r2SCAN gives an O atom (bonded to 1 In, 1 Ga and 1 Zn; 3.51 Å from the defect) at interstitial H (charge -1; as a hydroxyl; nearest metals Ga at 2.6 Å, Ga at 2.6 Å, Zn at 3.1 Å, Zn at 3.1 Å and Zn at 3.2 Å) in InGaZnO4 quenched into the amorphous state at 3 K ps⁻¹ (remark: such values missed their lab check; a learned potential made the glass; metals trap two of the electrons, and in HSE06 such forms are almost never as stable as charge +1; includes a lasting rearrangement of the glass) a ¹⁷O quadrupolar coupling constant C_Q of -2.27 MHz and an EFG asymmetry parameter η of 0.60.